{"compound": "Si(100)-(2×1), with one H on each dimer atom", "system": "etch step (*Si)2(*SiH)Si• + NF3(g) → (*Si)2(*SiH)SiF + NF2(g) (the dangling bond taking F from NF3), 1.18 nm² cell", "method": "RPBE//r2SCAN+rVV10", "remark": "not checked against measurements", "pre-reaction adsorption energy (negative = favorable) [eV]": 0.14, "ΔE_rxn with reactants and products at infinite separation [eV]": -3.01, "ΔE_rxn from isolated reactants to adsorbed products (before desorption) [eV]": -2.85, "E_des of the gaseous product [eV]": -0.16}
{"compound": "unpassivated β-Si3N4 (10-10) surface", "system": "etch step SF6(g) → F (on 1 Si) + SF5 (near the surface, with no covalent bond to it), with the surface's N-Si and N-Si parted (SF6 breaking its S-F bond), 1.32 nm² slab model", "method": "HSE06-D3(BJ)//r2SCAN+rVV10", "remark": "not checked against measurements", "pre-reaction adsorption energy (negative = favorable) [eV]": -0.32, "E(product) − E(separated reactants) [eV]": -2.17}